{"compound": "sinoite (Si2N2O)", "system": "Cr_i diffusion, path: the lowest for long-range travel along one line, charge +1", "method": "DFT (r2SCAN)", "remark": "the supercell may bias an open shell's anisotropy; not checked against measurements", "slope of the migration barrier with tensile biaxial strain in the (001) plane [meV/%]": -90, "slope of the migration barrier with tensile strain under uniaxial stress along [100] [meV/%]": -2}